Within HSE06, KLi$_3$AgNBr$_2$ in R3m (remark: doubtful: it includes the strain energy of another functional's geometry) is found to have a formation energy of -0.83 eV/atom.